DFT results

compound, case, functional, remark, result
"otherwise H-covered Si(001)-2×1, with one P atom just under the site", "reaction Cl* + H* → HCl(g) (recombinative desorption) at the two atoms of one dimer (Si-Cl and Si-H), 2.36 nm² cell", transition-state theory on RPBE//r2SCAN+rVV10, r2SCAN+rVV10 missed its lab check on barriers, "log₁₀ of the first-order rate constant for barrier crossing at 400 °C, in s⁻¹ 0.6; log₁₀ of the first-order rate constant for barrier crossing at 600 °C, in s⁻¹ 3.6; log₁₀ of the first-order rate constant for barrier crossing at 800 °C, in s⁻¹ 5.6; log₁₀ of the first-order rate constant for barrier crossing at 1000 °C, in s⁻¹ 6.9"
"H-covered Si(001)-2×1, with one As atom in the nearest like top site that isn't bonded to the site", "reaction H* + H* → H2(g) (recombinative desorption) at neighbouring atoms of two dimers in one row (Si-H and Si-H), no H on As, 2.36 nm² cell", transition-state theory on rev-vdW-DF2//r2SCAN+rVV10, r2SCAN+rVV10 missed its lab check on barriers, "log₁₀ of the first-order rate constant for barrier crossing at 400 °C, in s⁻¹ -1.3; log₁₀ of the first-order rate constant for barrier crossing at 600 °C, in s⁻¹ 2.3; log₁₀ of the first-order rate constant for barrier crossing at 800 °C, in s⁻¹ 4.5; log₁₀ of the first-order rate constant for barrier crossing at 1000 °C, in s⁻¹ 6.0"
amorphous SiO2 with an areal OH density of 4.1 groups/nm², "reaction O-SiPh(OMe)2* + H2O → O-SiPh(OH)(OMe)* + MeOH (co-reactant's ligand exchange; following O-H* + SiPh(OMe)3 → O-SiPh(OMe)2* + MeOH; the grafted Si is bonded to one O of the surface), in-plane supercell area 1.45 nm²", transition-state theory on ωB97M-V//r2SCAN+rVV10, r2SCAN+rVV10 missed its lab check on barriers; a higher saddle may lie on the way; one patch of a glass that a learned potential made, "log k (base 10, s⁻¹) referenced to the adsorbed state, T = 300 °C 1.6; log k (base 10, s⁻¹) referenced to the adsorbed state, T = 400 °C 3.1"
2×1-reconstructed clean Si(001), "reaction SiH3Cl(g) → SiH2Cl* + H* (dissociative adsorption; SiH2Cl goes to the Ge atom and H to the Si atom) at neighbouring atoms of two dimers in one row (bare Si and bare Ge), in-plane supercell area 2.36 nm²", transition-state theory on r2SCAN+rVV10, "this method missed its lab check on barriers; a state with two lone dangling bonds may have a lower, spin-polarized form", "log k (base 10, s⁻¹) referenced to the adsorbed state, T = 800 °C 9.7; log k (base 10, s⁻¹) referenced to the adsorbed state, T = 1000 °C 10.0"
β-Si3N4(0001) with 6.0 NH2 and 6.0 NH per nm², "etch step (*N)2(*NH)TiF + HF(g) + H2O(g) → (*N)2TiF2···*NH2 + H2O(g) (HF adding across the Ti-N back bond (to *NH), with H2O as the proton's relay; Ti in place of the reacting Si atom), 1.50 nm² cell", transition-state theory on HSE06-D3(BJ)//r2SCAN+rVV10 with a CCSD(T) cluster correction, r2SCAN+rVV10 missed its lab check on barriers; a lower path may exist, decadic logarithm of the barrier-crossing rate constant in s⁻¹ from the adsorbed state at 25 °C -1.9; decadic logarithm of the barrier-crossing rate constant in s⁻¹ from the adsorbed state at 250 °C 4.2; decadic logarithm of the barrier-crossing rate constant in s⁻¹ from the adsorbed state at 600 °C 7.5
2×1-reconstructed clean Ge(001), "reaction SiH2Cl2(g) → SiHCl2* + H* (dissociative adsorption; SiHCl2 goes to the P atom and H to the Ge atom) at the two atoms of one dimer (bare Ge and bare P), in-plane supercell area 2.56 nm²", transition-state theory on HSE06-D3(BJ)//r2SCAN+rVV10, r2SCAN+rVV10 missed its lab check on barriers, "log k (base 10, s⁻¹) referenced to the adsorbed state, T = 300 °C 8.0; log k (base 10, s⁻¹) referenced to the adsorbed state, T = 400 °C 8.5; log k (base 10, s⁻¹) referenced to the adsorbed state, T = 500 °C 8.9"
otherwise passivated Si(110):H surface, "reaction GeH3SiH3(g) → GeH3* + SiH3* (dissociative adsorption) at two bonded surface atoms (bare Si and bare Si), A_cell = 1.25 nm²", transition-state theory on HSE06-D3(BJ)//r2SCAN+rVV10 with a CCSD(T) cluster correction, r2SCAN+rVV10 missed its lab check on barriers; a lower path may exist, decadic logarithm of the unimolecular rate constant (s⁻¹) for reaction of the adsorbed complex at 800 °C 8.1; decadic logarithm of the unimolecular rate constant (s⁻¹) for reaction of the adsorbed complex at 1000 °C 8.8
"clean GaN(0001) with N adatoms, strained by +1.5% in its plane", "reaction 2 N (adatoms) → N2(g) (desorption of a group V dimer) at two adatoms in neighbouring hollows (bare N and bare N), not counting the cost of moving one adatom there from the 2×2 pattern, 1.08 nm² cell", transition-state theory on r2SCAN+rVV10, not checked against measurements; a spin crossing wasn't calculated; its electronic state is in doubt, "log₁₀ of the first-order rate constant for barrier crossing at 700 °C, in s⁻¹ -1.2; log₁₀ of the first-order rate constant for barrier crossing at 900 °C, in s⁻¹ 1.3; log₁₀ of the first-order rate constant for barrier crossing at 1100 °C, in s⁻¹ 3.2"
otherwise H-covered Si0.75Ge0.25(001)-2×1, "reaction Cl* + H* → HCl(g) (recombinative desorption) at neighbouring atoms of two dimers in one row (Si-Cl and Si-H), 2.41 nm² cell", transition-state theory on rev-vdW-DF2//r2SCAN+rVV10, r2SCAN+rVV10 missed its lab check on barriers; a lower path may exist; one random arrangement of the alloy; the saddle may be that of another motion, "log₁₀ of the first-order rate constant for barrier crossing at 400 °C, in s⁻¹ -7.1; log₁₀ of the first-order rate constant for barrier crossing at 600 °C, in s⁻¹ -2.1; log₁₀ of the first-order rate constant for barrier crossing at 800 °C, in s⁻¹ 1.1; log₁₀ of the first-order rate constant for barrier crossing at 1000 °C, in s⁻¹ 3.2"
"clean Si(001)-2×1, strained by −1.5% in its plane", "reaction S (adatom) + Si (top layer) → S (top layer) + Si (adatom) (an adatom's exchange into the top layer), 2.29 nm² cell", transition-state theory on r2SCAN+rVV10, not checked against measurements; a bare dimer is flat rather than buckled in some state, "log₁₀ of the first-order rate constant for barrier crossing at 400 °C, in s⁻¹ 1.2; log₁₀ of the first-order rate constant for barrier crossing at 600 °C, in s⁻¹ 3.9; log₁₀ of the first-order rate constant for barrier crossing at 800 °C, in s⁻¹ 5.7; log₁₀ of the first-order rate constant for barrier crossing at 1000 °C, in s⁻¹ 6.8"
otherwise adsorbate-free Si(001) 2×1 surface with one C atom in the subsurface directly under the adsorption site, "reaction BH2* → BH* + H* (decomposition of an adsorbed fragment; the group's H moves to a surface Si atom that is three or more bonds from its site, and its B atom bonds to a surface Si atom that is two bonds from its site) at the two atoms of one dimer (Si-BH2 and Si-H), in-plane supercell area 2.36 nm²", transition-state theory on r2SCAN+rVV10, this method missed its lab check on barriers; the surface rearranged as it relaxed, "log₁₀ of the first-order rate constant for barrier crossing at 400 °C, in s⁻¹ 6.6; log₁₀ of the first-order rate constant for barrier crossing at 600 °C, in s⁻¹ 8.0; log₁₀ of the first-order rate constant for barrier crossing at 800 °C, in s⁻¹ 8.9; log₁₀ of the first-order rate constant for barrier crossing at 1000 °C, in s⁻¹ 9.5"
"hydroxylated monoclinic HfO2(-111), with 2.3 terminal OH and 2.3 bridging OH per nm²", "reaction O-H* + Ru(EtCp)2 → O-Ru(EtCp)* + EtCpH (first ligand exchange), 1.31 nm² cell", transition-state theory on r2SCAN+rVV10, this method missed its lab check on barriers; the products lie above the transition state; the reference surface relaxed to a lower form, "log k (base 10, s⁻¹) referenced to the adsorbed state, T = 100 °C -13.3; log k (base 10, s⁻¹) referenced to the adsorbed state, T = 200 °C -7.8; log k (base 10, s⁻¹) referenced to the adsorbed state, T = 300 °C -4.2; log k (base 10, s⁻¹) referenced to the adsorbed state, T = 400 °C -1.7"
H-covered Ge(001)-2×1 doped with a single Sn atom at the first atom's dimer-partner site, "reaction H* + H* → H2(g) (recombinative desorption) at neighbouring atoms of two dimers in one row (Ge-H and Ge-H), in-plane supercell area 2.56 nm²", transition-state theory on r2SCAN+rVV10, this method missed its lab check on barriers, "log₁₀ of the first-order rate constant for barrier crossing at 300 °C, in s⁻¹ -0.9; log₁₀ of the first-order rate constant for barrier crossing at 400 °C, in s⁻¹ 1.2; log₁₀ of the first-order rate constant for barrier crossing at 500 °C, in s⁻¹ 2.7"
Re(0001) with 1.0 Br per nm² on its terrace, "etch step *Re + *Br → ReBr(g) (the Re is an adatom, and takes Br from the terrace), 1.05 nm² cell", transition-state theory on rev-vdW-DF2//r2SCAN+rVV10, not checked against measurements; the products lie above the transition state, log10 of the barrier-crossing rate constant in s⁻¹ at 25 °C 4.4; log10 of the barrier-crossing rate constant in s⁻¹ at 250 °C 8.0; log10 of the barrier-crossing rate constant in s⁻¹ at 600 °C 9.9
bare Si(001)-2×1 surface with one Ga atom occupying the closest equivalent top-layer position that has no bond to the site, "reaction SiH3CH3(g) → SiH2CH3* + H* (dissociative adsorption) at the two atoms of one dimer (bare Si and bare Si), in-plane supercell area 2.36 nm²", transition-state theory on rev-vdW-DF2//r2SCAN+rVV10, r2SCAN+rVV10 missed its lab check on barriers, "log k (base 10, s⁻¹) referenced to the adsorbed state, T = 800 °C 10.6; log k (base 10, s⁻¹) referenced to the adsorbed state, T = 1000 °C 10.8"
"β-Ga2O3(010), hydroxylated, terminal OH 5.8 nm⁻², bridging OH 5.8 nm⁻²", "reaction O-H* + ZrCl4 → O-ZrCl3* + HCl (first ligand exchange), in-plane supercell area 1.37 nm²", transition-state theory on ωB97M-V//r2SCAN+rVV10, r2SCAN+rVV10 missed its lab check on barriers; other bonds change too; the products lie above the transition state, "log k (base 10, s⁻¹) referenced to the adsorbed state, T = 100 °C 0.8; log k (base 10, s⁻¹) referenced to the adsorbed state, T = 200 °C 3.2; log k (base 10, s⁻¹) referenced to the adsorbed state, T = 300 °C 4.8; log k (base 10, s⁻¹) referenced to the adsorbed state, T = 400 °C 5.9"
bare Mo(110), "reaction C5H5* → C5H4* + H* (ligand's decomposition on a metal; following CpH → C5H5* + H), 1.12 nm² cell", transition-state theory on r2SCAN+rVV10, -, "log₁₀ of the first-order rate constant for barrier crossing at 100 °C, in s⁻¹ 3.2; log₁₀ of the first-order rate constant for barrier crossing at 200 °C, in s⁻¹ 5.4; log₁₀ of the first-order rate constant for barrier crossing at 300 °C, in s⁻¹ 6.8; log₁₀ of the first-order rate constant for barrier crossing at 400 °C, in s⁻¹ 7.8"
otherwise H-covered Ge(001)-2×1, "reaction GeH3* + H* → GeH2* + H2(g) (elimination from an adsorbed fragment; the group's H leaves with the other site's H) at the two atoms of one dimer (Ge-GeH3 and Ge-H), 2.56 nm² cell", transition-state theory on HSE06-D3(BJ)//r2SCAN+rVV10, "not checked against measurements; a lower path may exist; may be too high, as the path was followed without spin", "log₁₀ of the first-order rate constant for barrier crossing at 300 °C, in s⁻¹ -3.8; log₁₀ of the first-order rate constant for barrier crossing at 400 °C, in s⁻¹ -1.1; log₁₀ of the first-order rate constant for barrier crossing at 500 °C, in s⁻¹ 0.9"
"otherwise clean Si(001)-2×1, with one Sb atom just under the site", "reaction Cl* + H* → HCl(g) (recombinative desorption) at neighbouring atoms of two dimers in one row (Si-Cl and Si-H), 2.36 nm² cell", transition-state theory on rev-vdW-DF2//r2SCAN+rVV10, r2SCAN+rVV10 missed its lab check on barriers; the products lie above the transition state; the saddle may be that of another motion, "log₁₀ of the first-order rate constant for barrier crossing at 400 °C, in s⁻¹ -3.1; log₁₀ of the first-order rate constant for barrier crossing at 600 °C, in s⁻¹ 0.7; log₁₀ of the first-order rate constant for barrier crossing at 800 °C, in s⁻¹ 3.2; log₁₀ of the first-order rate constant for barrier crossing at 1000 °C, in s⁻¹ 4.8"
NiAl(110) at a terrace Br density of 1.1 per nm², "etch step *Al + *Br → AlBr(g) (the Al is an adatom, and takes Br from the terrace), 0.92 nm² slab cell", transition-state theory on rev-vdW-DF2//r2SCAN+rVV10, not checked against measurements; a higher saddle may lie on the way; the products lie above the transition state, log10 of the barrier-crossing rate constant in s⁻¹ at 25 °C 11.4; log10 of the barrier-crossing rate constant in s⁻¹ at 250 °C 11.8; log10 of the barrier-crossing rate constant in s⁻¹ at 600 °C 12.0
Ir(111) with 3.9×10¹⁴ cm⁻² Cl adsorbed on the terrace, "etch step *IrCl3 + *Cl → IrCl4(g) (the Ir is an adatom, and takes Cl from the terrace), 1.02 nm² slab cell", transition-state theory on rev-vdW-DF2//r2SCAN+rVV10, not checked against measurements; the products lie above the transition state, log10 of the barrier-crossing rate constant in s⁻¹ at 25 °C 5.6; log10 of the barrier-crossing rate constant in s⁻¹ at 250 °C 8.6; log10 of the barrier-crossing rate constant in s⁻¹ at 600 °C 10.1
clean silicon (001) 2×1 surface under an equibiaxial in-plane strain of +1.5%, "reaction In (second layer) + Si (top layer) → In (top layer) + Si (second layer) (direct exchange between the top two layers; the two bonded atoms swap places directly, with no adatom or vacancy to help), in-plane supercell area 2.44 nm²", transition-state theory on HSE06-D3(BJ)//r2SCAN+rVV10, not checked against measurements, "log₁₀ of the first-order rate constant for barrier crossing at 400 °C, in s⁻¹ 3.4; log₁₀ of the first-order rate constant for barrier crossing at 600 °C, in s⁻¹ 5.7; log₁₀ of the first-order rate constant for barrier crossing at 800 °C, in s⁻¹ 7.1; log₁₀ of the first-order rate constant for barrier crossing at 1000 °C, in s⁻¹ 8.1"
hydroxylated α-Al2O3(0001) surface (15.3 bridging OH nm⁻²), "reaction O-H* + AlMe2Cl → O-AlMeCl* + CH4 (first ligand exchange), in-plane supercell area 1.37 nm²", transition-state theory on r2SCAN+rVV10, this method missed its lab check on barriers, "log k (base 10, s⁻¹) referenced to the adsorbed state, T = 100 °C 5.5; log k (base 10, s⁻¹) referenced to the adsorbed state, T = 200 °C 7.0; log k (base 10, s⁻¹) referenced to the adsorbed state, T = 300 °C 8.0; log k (base 10, s⁻¹) referenced to the adsorbed state, T = 400 °C 8.7"
clean (10-10) facet of wurtzite-structure ZnO, "ligand transfer O* + NbF5 → O-NbF4* + F*, which hands F to a top Zn atom (originally bonded to 3 O), 1.34 nm² slab cell", transition-state theory on RPBE//r2SCAN+rVV10, not checked against measurements; a higher saddle may lie on the way, "common logarithm of the elementary-step rate constant in s⁻¹ at 150 °C, referenced to the adsorbed state 8.2; common logarithm of the elementary-step rate constant in s⁻¹ at 250 °C, referenced to the adsorbed state 9.2; common logarithm of the elementary-step rate constant in s⁻¹ at 350 °C, referenced to the adsorbed state 9.8"